Calculated properties

compound; system; functional; remark; A_iso(C-13) at the site of maximum spin density, q = 0 [MHz]
Si-site Al near the boundary between SiO2 and polar-face 4H-SiC; 1.3 Å into the amorphous SiO2 from interface 2, the C face, (000-1), of 4H-SiC against SiO2, at a site bonded to 1 C + 3 O; hybrid DFT (HSE06); "one site in one model; this method missed its lab check"; 44.8